DFT results

[r²SCAN+rVV10] GeH4 adsorbed on bare NiSi(010), in the setting Pnma, whose b is the shortest axis, coverage 0.89 per nm², intact (remark: partly dissociated, with a bond stretched by over 18%; the thin slab distorts; the surface is metastable, as it has a lower form; at best metastable, as a reacted form is lower in r2SCAN+rVV10): shortest bond length between an Ge atom of the adsorbate and an Ni atom of the surface = 2.35 angstrom, shortest bond length between an H atom of the adsorbate and an Ni atom of the surface = 1.55 angstrom, largest change in Ge–H bond distance upon adsorption = 0.314 angstrom